* IrPdSi in F-43m: hybrid DFT (HSE06) (remark: doubtful: it includes the strain energy of another functional's geometry) energy of formation -0.73 eV per atom
* ordered Sr0.5Ca0.5AuGa in P-3m1, ε_[1-100] = +0.75%, uniaxial: HISS volume 23.4 Å³ per atom
* GaAl2As3 in I-4m2, ε_[001] = -1%, uniaxial: optPBE-vdW calculated smallest direct gap 1.029 eV
* Sn2Si2CGe3 in Amm2: SevenNet-0 (machine-learned potential) (remark: doubtful: it relaxed to a cell whose proportions differ from the given one's by over 8%) volume 22.2 Å³ per atom
* TiCoSi in P4/nmm, at 15 GPa: DFT (r2SCAN) density of states within about 0.2 eV of the Fermi level 0.698 states/eV per atom
* Hf3S4Te2 in P3m1: HSE06+D3(BJ) lowest optical phonon at the zone centre (negative if imaginary) 22.76 cm⁻¹
* ordered Mg1.5Zn0.5SiO4 in R-3m: DFT (PBEsol) energy of formation -2.63 eV per atom
* HfSn2GeO8 in Cmm2: SCAN (remark: doubtful: it includes the strain energy of another functional's geometry) energy of formation -2.34 eV per atom
* FePt5 in Cmmm: DFT (r2SCAN) (remark: without LO-TO splitting) top optical phonon 200 cm⁻¹
* alpha-Li2O: PET-OMat-S (machine-learned potential) mean lattice thermal conductivity at 300 K 19.88 W/(m K), mean lattice thermal conductivity at 300 K with a single isotope of each element 20.57 W/(m K)
* Rb2MnCl5Br in I4mm: DFT (r2SCAN) energy of formation -1.71 eV per atom
* ordered Ga0.75Al0.25As0.75Sb0.25 in R3m, strained +2.4% in shear between [0001] and [1-100]: hybrid DFT (HSE06) calculated smallest direct gap 0.669 eV, energy relative to the unstrained cell 1.678 meV/atom, shear stress 0.923 GPa